Simulation summary

compound & space group & case & functional & result \\
\hline
Ga5N2As3 & I-4m2 & - & HSE06 & theoretical smallest direct gap 0.770 eV \\
Rh2Cu3 & R-3m & +0.5% biaxial strain in the (0001) plane & HSE03 & volume 12.9 Å³ per atom \\
NiPt3Fe2 & C2/m & - & r²SCAN & formation energy -0.31 eV per atom \\
HfScP2 & P4/mmm & - & HSE06 & bulk modulus 131 GPa \\